Computed values

Al₃In₅P₈ (space group Cm, no. 8) was studied in r²SCAN, where its calculated largest energy gap near the Fermi level equals 1.724 eV and its calculated highest occupied to lowest unoccupied eigenvalue gap equals 1.724 eV.
Within DD-RSH-CAM, a substitutional arsenic impurity at the sulfur site (site 1 of 5) in Pt₂S₁₀Sn₃ (space group C2/m, no. 12) (1 in every 30 substituted) is found to have a calculated largest energy gap near the Fermi level of 1.036 eV, a net spin magnetic moment per cell of 1 Bohr magnetons and a largest single-site spin moment (m_max) of 0.322 Bohr magnetons.
As substituting for P in GaAl3P3Sb (space group R3m) (16.7% As) was studied in HSE06, where its calculated largest energy gap near the Fermi level equals 1.177 eV and its calculated highest occupied to lowest unoccupied eigenvalue gap equals 1.177 eV.
MgSeTe₃Zn₃ (space group Cm, no. 8) was studied in PBEsol, where its calculated largest energy gap near the Fermi level equals 0.988 eV and its calculated highest occupied to lowest unoccupied eigenvalue gap equals 0.988 eV.
O substituting for N in Ca2NiN2 (space group I4/mmm) (1 in 12) was studied in r²SCAN, where its calculated largest energy gap near the Fermi level equals 0.382 eV and its calculated highest occupied to lowest unoccupied eigenvalue gap equals 0.382 eV.
Within r2SCAN+rVV10, a substitutional nickel impurity at the tin site in Ruddlesden-Popper Ba₂O₄Sn (space group I4/mmm, no. 139) (1 in every 5 substituted) is found to have a calculated largest energy gap near the Fermi level of 1.961 eV and a calculated highest occupied to lowest unoccupied eigenvalue gap of 1.420 eV.
Within HSE06, a substitutional cobalt impurity at the lithium site in Ca₂LiNTe (space group P4/mmm, no. 123) (1 in every 6 substituted) is found to have a calculated largest energy gap near the Fermi level of 0.431 eV, a calculated highest occupied to lowest unoccupied eigenvalue gap of 0.431 eV, a net spin magnetic moment per cell of 2 Bohr magnetons and a largest single-site spin moment (m_max) of 1.912 Bohr magnetons.
A substitutional bismuth impurity at the silver site in chalcopyrite AgAlTe₂ (1 in every 8 substituted) was studied in HSE06, where its calculated largest energy gap near the Fermi level equals 1.096 eV and its calculated highest occupied to lowest unoccupied eigenvalue gap equals 1.096 eV. When undoped AgAlTe2 (chalcopyrite, I-42d) is measured, the band gap is 2.27 eV (300 K).
O substituting for S in Ag2In2STe3 (space group C2) (1 in 4) was studied in HSE06, where its calculated largest energy gap near the Fermi level equals 0.873 eV and its calculated highest occupied to lowest unoccupied eigenvalue gap equals 0.873 eV.
Ba₃N₂OZn (space group P4/mmm, no. 123) was studied in HSE06, where its calculated largest energy gap near the Fermi level equals 1.289 eV and its calculated highest occupied to lowest unoccupied eigenvalue gap equals 1.289 eV.
A neutral sulfur vacancy (site 3 of 5) in Cd₅S₅TeZn (space group Cm, no. 8) (calculated in a cell of 36 atoms) was studied in vdW-DF-cx, where its calculated largest energy gap near the Fermi level equals 1.012 eV and its calculated highest occupied to lowest unoccupied eigenvalue gap equals 1.012 eV.
Within sX-LDA, Al₂As₃In₆P₅ (space group P1, no. 1) is found to have a calculated largest energy gap near the Fermi level of 0.990 eV and a calculated highest occupied to lowest unoccupied eigenvalue gap of 0.990 eV.
Within r2SCAN+SOC, Mg2CdZnS4 (space group P3m1) is found to have a calculated largest energy gap near the Fermi level of 2.204 eV and a calculated highest occupied to lowest unoccupied eigenvalue gap of 2.204 eV.
Within evGW0@r2SCAN, Sn substituting for Ge in Ba2GeP2 (space group P21/c) (1 in 8) is found to have a calculated largest energy gap near the Fermi level of 1.171 eV and a calculated highest occupied to lowest unoccupied eigenvalue gap of 1.171 eV.
Within PBEsol, neutral arsenic on the nickel site in As₂Ni₂O₈Sr (space group R3̄, no. 148) (calculated in a cell of 52 atoms) is found to have a calculated largest energy gap near the Fermi level of 0.976 eV and a calculated highest occupied to lowest unoccupied eigenvalue gap of 0.000 eV.
A substitutional silver impurity at the lutetium site in M-type LuO₄Ta (space group C2/c, no. 15) (with 25% silver) was studied in DD-r2SCANH+SOC, where its calculated largest energy gap near the Fermi level equals 3.684 eV and its calculated highest occupied to lowest unoccupied eigenvalue gap equals 2.151 eV.